When ZnCP2 (I-42d) is calculated with HSE06, the calculated E_gap is 1.53 eV.

When Be2CuGaTe4 (I-42m, #121) is calculated with HSE06, the calculated E_g (direct) is 2.34 eV.

When I2O3Si2 (Cm, #8) is calculated with PBE, the formation energy per atom is -1.89 eV/atom.

When Li2O4TiZn (Pmn21, #31) is calculated with r2SCAN, the magnetic moment is 0.00 μ_B/atom.

As measured, Br2Mn (trigonal, P-3m1) has an ordered moment of 5 μB (for Mn, 1.35 K). When Br2Mn (Cm, #8) is calculated with r2SCAN+rVV10, the maximum atomic magnetic moment μ_max is 4.44 μ_B, the net magnetization is 0.36 T and the E(lowest non-FM order) − E(FM) is -32 meV per magnetic atom.

When CaSe2Sn (R-3m, #166) is calculated with HSE06, the calculated E_g (direct) is 1.44 eV.

We ran r2SCAN on F7NiY (P21, #4) and found that its volume is 12.7 Å³/atom.

We ran r2SCAN+U on CrTiSbO6 (P42nm) and found that its maximum atomic magnetic moment μ_max is 2.43 μ_B, its net magnetization is 0.00 T and its E(lowest non-FM order) − E(FM) is -3 meV per magnetic atom.

When YFe7Al5 (Imm2) is calculated with r2SCAN, the formation energy per atom is -0.25 eV/atom.

When GaHfIr (P-62m, #189) is calculated with PBE, the magnetic moment is 0.00 μ_B/atom.

When CoRe (Pmma, #51) is calculated with r2SCAN, the theoretical density is 16.43 g/cm^3, the E_compound − E_competing phases is 36 meV/atom, the cohesive energy is 6.10 eV/atom and the DOS(E_F) is 0.61 per eV per atom.

We ran an optimally tuned hybrid (PBE-based, with a spin-orbit correction) on layered LiNbO2 and found that its excess of the minimum direct energy gap over E_g as predicted by the optimally tuned hybrid is 0.00 eV.

We ran r2SCAN+U on Cr3O6Ti (P1, #1) and found that its bulk modulus is 223 GPa.

When TlAs2O6 (P-31m) is calculated with r2SCAN, the formation energy per atom is -1.24 eV/atom.

When BrCLi5 (P-6m2, #187) is calculated with r2SCAN, the magnetic moment is 0.00 μ_B/atom.

When Hf6Ni16Si7 (Fm-3m) is calculated with r2SCAN, the formation energy per atom is -0.79 eV/atom.

We ran r2SCAN on BaHgO2 (R-3m, #166) and found that its electronic contribution to the dielectric constant from r2SCAN is 3.42.

When Al17Mo4S32 (Cmm2, #35) is calculated with r2SCAN, the calculated E_g (direct) is 0.28 eV.

We ran r2SCAN on Ag3IrRh8Zn12 (P4/mmm, #123) and found that its theoretical density is 10.68 g/cm^3, its E_compound − E_competing phases is 4 meV/atom, its cohesive energy is 3.58 eV/atom and its DOS(E_F) is 0.24 per eV per atom.

We ran PBE on Hf2Ir6B (Fm-3m) and found that its volume is 14.8 Å³/atom.

We ran r2SCAN on Bi5MnPr3 (P63/mcm, #193) (remark: 4f moments left out) and found that its maximum atomic magnetic moment μ_max is 4.19 μ_B, its net magnetization is 0.17 T, its abs(P(E_F)) is 31 % and its E(lowest non-FM order) − E(FM) is 40 meV per magnetic atom.

We ran PBE on GeNiZr (P63mc, #186) and found that its E_compound − E_competing phases is 33 meV/atom.

When K2ZnF4 (I4/mmm) is calculated with HSE06, the calculated E_gap is 6.79 eV.

We ran PBE on CsP2Ru2 (I4/mmm, #139) and found that its magnetic moment is 0.00 μ_B/atom.

We ran r2SCAN+U on Cd2F15Ni3 (P1, #1) and found that its volume is 12.0 Å³/atom.

We ran HSE06 on Fe2Mg4O8Ti (I4/mmm, #139) and found that its volume is 10.2 Å³/atom.

When BiO4P (I41/amd, #141) is calculated with r2SCAN, the magnetic moment is 0.00 μ_B/atom.

When CsFe2Se4Tl (Cm, #8) is calculated with r2SCAN+rVV10, the maximum atomic magnetic moment μ_max is 3.28 μ_B and the net magnetization is 0.00 T.

We ran r2SCAN on TlTaO3 (Fd-3m) and found that its shear modulus is 88 GPa and its Young's modulus of elasticity is 221 GPa.

When Sr2SbI3 (C2/m) is calculated with rev-vdW-DF2, the formation energy per atom is -1.36 eV/atom.

When Mg3Te4Tl2 (Ibam, #72) is calculated with HSE06, the calculated E_g (direct) is 2.22 eV.

We ran r2SCAN+rVV10 on Tl2SeO3 (P-3m1) and found that its theoretical density is 7.32 g/cm^3 and its cohesive energy is 3.55 eV/atom.